Task: estimate the PBEsol on r2SCAN geometries result for amorphous Ru₇₂B₂₈ with one added In atom (atom relaxed after insertion at the largest voids, unweighted mean over sites) (remark: not checked against measurements; a learned potential made the glass; other atoms move most in some hops).
Answer: saddle-point solution energy of the lowest-barrier hop vs. bulk In 3.91 eV

Q: What does PBEsol on r2SCAN geometries give for amorphous Ru₄₆W₂₈N₂₆ with one added In atom (atom relaxed after insertion at the largest voids, unweighted mean over sites) (remark: the same calculation in r2SCAN missed its lab check; a learned potential made the glass; other atoms move most in some hops; an estimate, as the glass settled further at some sites; single hops understate the barrier to diffusion)?
A: The saddle-point solution energy of the lowest-barrier hop vs. bulk In is 3.02 eV.

Task: estimate the r2SCAN result for an extra Ge atom in amorphous Zr41Si11N48 (relaxed from the largest voids, mean over sites) (remark: this method missed its lab check; a learned potential made the glass; an estimate, as the glass settled further at some sites; single hops understate the barrier to diffusion).
Answer: saddle-point solution energy of the lowest-barrier hop vs. bulk Ge 1.39 eV

Task: estimate the PBEsol on r2SCAN geometries result for amorphous TaN with one added La atom (atom relaxed after insertion at the largest voids, unweighted mean over sites) (remark: the same calculation in r2SCAN missed its lab check; a learned potential made the glass; other atoms move most in some hops; some hops end in hardly any well; an estimate, as the glass settled further at some sites; single hops understate the barrier to diffusion).
Answer: saddle-point solution energy of the lowest-barrier hop vs. bulk La 1.82 eV